First-principles data

Crystal	Case	Method	Remark	Result
the gas-phase reaction HfF4(NCMe) → HfF4 + MeCN	NCMe: acetonitrile	ωB97M-V//PBE0-D3(BJ)	not checked against measurements	bond-breaking enthalpy at 298 K 75.8 kJ/mol; Gibbs free energy of reaction at 298 K and 1 bar 37 kJ/mol; Gibbs free energy of reaction at 500 K and 1 bar 9 kJ/mol; Gibbs free energy of reaction at 700 K and 1 bar -20 kJ/mol
the gas-phase reaction GaCl2(NSi2H6) → GaCl2 + NSi2H6	NSi2H6: disilylamido	CCSD(T)//PBE0-D3(BJ)	not checked against measurements	bond-breaking enthalpy at 298 K 398.3 kJ/mol